r²SCAN run on cubic Y2O3 in Ia-3, Bi on Y's site, charge -2, on the Y site with 6 O at 2.25 to 2.33 Å, atom: O with 3 Y at 2.13 to 2.23 Å, 3.4 Å from the defect finished: Bader charge of O (ground state) = -1.43 e, change in the Bader charge of O (from the perfect crystal) = 0.04 e
r2SCAN on r2SCAN+rVV10 geometries run on hydroxylated α-Al2O3(0001), with 15.3 bridging OH per nm², surface O atom (bonded to H and 2 Al, and to Al of the adsorbate; donating 2 H bonds to O; 0.1 Å above the adsorbate-free surface's top heavy atom) beside the adsorbed product of the step O-AlMe(OiPr)* + O3 → O-AlMe(OCMe2-OOOH)* (earlier: AlMe2(OiPr) monomer binds at O-H and loses Me as CH4), coverage 0.73 per nm² (remark: the product may have lower forms) finished: Bader charge of O (ground state) = -1.55 e, Bader charge of O (with the core hole, counting its charge) = -0.95 e
r²SCAN run on ordered Hf₀.₅Zr₀.₅O₂ in Pc, monoclinic, complex formed by Zr-site La and Hf-site Ta, polar orthorhombic, layer-by-layer Hf/Zr ordering on (001), defect charge 0 finished: Bader charge of O (one atom 0.9 Å from the defect's centre) = -1.26 e, Bader charge of O (one atom 2.1 Å from the defect's centre) = -1.26 e, Bader charge of O (one atom 2.2 Å from the defect's centre) = -1.30 e, Bader charge of O (one atom 2.6 Å from the defect's centre) = -1.31 e, Bader charge of O (one atom 2.7 Å from the defect's centre) = -1.30 e, Bader charge of O (one atom 2.9 Å from the defect's centre) = -1.33 e
r2SCAN on r2SCAN+rVV10 geometries run on (101) surface of α-cristobalite SiO₂ with a single-silanol density of 4.9 nm⁻², O atom (in C3H8O3V; bonded to V; accepting an H bond from O) of the adsorbed product of the step O-VO(OiPr)2* + H2O → O-VO(OH)(OiPr)* + iPrOH (earlier: VO(OiPr)3 binds at O-H and loses OiPr as iPrOH), areal coverage of 0.61 per square nanometer (remark: the product may have lower forms) finished: Bader charge of O (ground state) = -0.84 e, Bader charge of O (with the core hole, counting its charge) = -0.53 e, adsorbate's gain of Bader electrons with the core hole (which overstates the charge transfer) = 0.23
r²SCAN run on monoclinic HfO₂ in P2₁/c, monoclinic, complex formed by Hf-site Zr and a vacant O site, O site (4 × Hf, 2.14–2.25 Å), q = -2 (remark: the ground state's spin is unsure; the vacancy's electrons may be shared out unevenly) finished: Bader charge of O (one atom 2.9 Å from the defect's centre) = -1.36 e, Bader charge of O (mean over 2 atoms 3.1 Å from the defect's centre) = -1.29 e, Bader charge of O (mean over 2 atoms 3.2 Å from the defect's centre) = -1.38 e, Bader charge of O (one atom 3.4 Å from the defect's centre) = -1.31 e, Bader charge of O (one atom 3.8 Å from the defect's centre) = -1.31 e, Bader charge of Hf (one atom 3.8 Å from the defect's centre) = 2.62 e
r²SCAN run on monoclinic ZrO₂, complex formed by Zr-site Ga and Zr-site Ti, charge -1, atom: O with 1 Ti at 1.99 Å, 2 Zr at 2.15 to 2.21 Å and 1 Ga at 2.47 Å, 2.0 Å from the defect finished: Bader charge of O (ground state) = -1.28 e, change in the Bader charge of O (from the perfect crystal) = 0.08 e
r²SCAN run on hexagonal La₂O₃ in P-3m1, trigonal, complex formed by La-site Ge and La-site Hf, net charge +2 e finished: Bader charge of O (one atom 0.9 Å from the defect's centre) = -1.38 e, Bader charge of O (one atom 2.2 Å from the defect's centre) = -1.32 e, Bader charge of O (mean over 2 atoms 2.5 Å from the defect's centre) = -1.38 e, Bader charge of O (mean over 2 atoms 3.0 Å from the defect's centre, the lower in value of 2 sorts there) = -1.42 e, Bader charge of O (mean over 2 atoms 3.0 Å from the defect's centre, the higher in value of 2 sorts there) = -1.34 e, Bader charge of La (mean over 2 atoms 3.2 Å from the defect's centre) = 2.11 e
r²SCAN run on alpha-quartz GeO₂ in P3₁21, trigonal, complex formed by Ge-site P and Ge-site Y, net charge 0 e finished: Bader charge of O (one atom 0.8 Å from the defect's centre) = -1.51 e, Bader charge of O (one atom 2.1 Å from the defect's centre) = -1.45 e, Bader charge of O (one atom 2.7 Å from the defect's centre, the lower in value of 2 sorts there) = -1.44 e, Bader charge of O (one atom 2.7 Å from the defect's centre, the higher in value of 2 sorts there) = -1.31 e, Bader charge of O (one atom 2.8 Å from the defect's centre) = -1.26 e, Bader charge of O (one atom 2.9 Å from the defect's centre) = -1.29 e
r²SCAN run on MgO in Fm-3m, cubic, complex formed by Mg-site Al and a vacant O site, net charge +1 e finished: Bader charge of O (mean over 4 atoms 2.2 Å from the defect's centre) = -1.70 e, Bader charge of Mg (mean over 4 atoms 2.4 Å from the defect's centre) = 1.64 e, Bader charge of O (one atom 3.0 Å from the defect's centre) = -1.68 e, Bader charge of O (mean over 3 atoms 3.1 Å from the defect's centre) = -1.68 e, Bader charge of O (one atom 3.2 Å from the defect's centre) = -1.68 e, Bader charge of Mg (one atom 3.2 Å from the defect's centre) = 1.64 e
r2SCAN on r2SCAN+rVV10 geometries run on wurtzite ZnO(10-10) fluorinated to 11.9 F/nm², surface O atom (bonded to 3 Zn, and to Ga of the adsorbate; 1.6 Å below the adsorbate-free surface's top heavy atom) beside reacted GaMe3 (split into C2H6Ga (on F and O) and CH3 (on Zn)), areal coverage of 0.75 per square nanometer (remark: the surface is metastable, as it has a lower form; other products may be lower) finished: Bader charge of O (ground state) = -1.26 e, Bader charge of O (with the core hole, counting its charge) = -0.80 e
r2SCAN on r2SCAN+rVV10 geometries run on bare Pd(111) slab, O atom (bonded to H and C) of intact adsorbed HCOOH, areal coverage of 0.95 per square nanometer finished: Bader charge of O (ground state) = -1.22 e, Bader charge of O (with the core hole, counting its charge) = -0.79 e, adsorbate's gain of Bader electrons with the core hole (which overstates the charge transfer) = 0.54
r²SCAN run on TaN in P-6m2, hexagonal, cleavage fracture on a (10-10) plane decorated with O_N substitutional defects, WC-type structure, 2.95 O per nm² or 1 per 4 primitive cells of the plane, neutral cell, cut between atomic planes 1.70 Å apart, with N outermost on one side and Ta on the other, with O on the relaxed surface after cleaving, on the side cut with N outermost (remark: r2SCAN probably overstates the clean faces' magnetism) finished: Bader charge of O = -1.30 e, shortest O-Ta distance = 2.192 Å, height of O above the outermost host atom = 0.01 Å
r²SCAN run on rutile TiO₂, Ti-site Re, charge +3, atom: O with 1 Re at 1.86 Å and 2 Ti at 2.10 to 2.12 Å, 1.9 Å from the defect finished: Bader charge of O (ground state) = -1.06 e, change in the Bader charge of O (from the perfect crystal) = 0.11 e
r²SCAN run on monoclinic Ga₂O₃, complex formed by Ga-site In and interstitial Li, Ga site (6 × O, 1.94–2.07 Å), q = +1 finished: Bader charge of O (one atom 3.1 Å from the defect's centre) = -1.34 e, Bader charge of Ga (one atom 3.2 Å from the defect's centre) = 1.88 e, Bader charge of O (one atom 3.2 Å from the defect's centre) = -1.30 e, Bader charge of O (one atom 3.3 Å from the defect's centre) = -1.29 e, Bader charge of O (one atom 3.4 Å from the defect's centre) = -1.29 e, Bader charge of O (one atom 3.8 Å from the defect's centre) = -1.30 e